Computed values

harmonic transition-state theory on r2SCAN+rVV10//rev-vdW-DF2 run on the reaction MoCpCl2* → MoCpCl* + Cl* on Mo(110) (remark: the same calculation in rev-vdW-DF2 missed its lab check on barriers; the saddle has no imaginary mode on a rigid slab; the saddle is mainly another motion than the bond's breaking) finished: base-10 logarithm of the forward reaction rate constant in s⁻¹ at 200 °C = 9.6, base-10 logarithm of the forward reaction rate constant in s⁻¹ at 300 °C = 10.0, base-10 logarithm of the forward reaction rate constant in s⁻¹ at 400 °C = 10.3, log₁₀(k_−1/s⁻¹), reverse step, per site with θ = 1 for each reacting adsorbate, T = 300 °C = 3.5
harmonic transition-state theory on rev-vdW-DF2 run on reaction Ru(CH2C(CH)CH2)(cymene)* → Ru(cymene)* + CH2C(CH)CH2* on Ru(0001), cymene: p-cymene (remark: this method missed its lab check on barriers) finished: base-10 logarithm of the forward reaction rate constant in s⁻¹ at 200 °C = 8.9, base-10 logarithm of the forward reaction rate constant in s⁻¹ at 300 °C = 9.6, base-10 logarithm of the forward reaction rate constant in s⁻¹ at 400 °C = 10.1, log₁₀(k_−1/s⁻¹), reverse step, per site with θ = 1 for each reacting adsorbate, T = 300 °C = 10.0
harmonic transition-state theory on optB88-vdW//rev-vdW-DF2 run on the reaction CH3C(CH)O* → CH3CO* + CH* on Ir(111) (remark: the same calculation in rev-vdW-DF2 missed its lab check on barriers) finished: base-10 logarithm of the forward reaction rate constant in s⁻¹ at 200 °C = 5.8, base-10 logarithm of the forward reaction rate constant in s⁻¹ at 300 °C = 7.0, base-10 logarithm of the forward reaction rate constant in s⁻¹ at 400 °C = 7.8, log₁₀(k_−1/s⁻¹), reverse step, per site with θ = 1 for each reacting adsorbate, T = 300 °C = 2.2